PBE0 gives Se-site Bi (site 3 of 4) in W<sub>4</sub>S<sub>3</sub>Se<sub>4</sub>Te (space group P3m1, trigonal) (site fraction 1/12) a total magnetization of the cell of 1 Bohr magnetons and a largest atomic spin magnetic moment of 0.202 Bohr magnetons. GGA-PBEsol gives HfMo2TiO8 (space group P2/m) a volume per atom of 11.3 Å^3/atom. GGA-PBEsol predicts that Fe9Co7 (space group Pm-3m) has a spin polarization near E<sub>F</sub> of -40.06 % and a largest atomic spin magnetic moment of 2.695 Bohr magnetons. SCAN predicts that a neutral Pd vacancy in PdSeS (space group Pca21) (24-atom cell, from the pure elements) (remark: doubtful: it includes the strain energy of another functional's geometry) has an E<sub>form</sub> of 1.61 eV.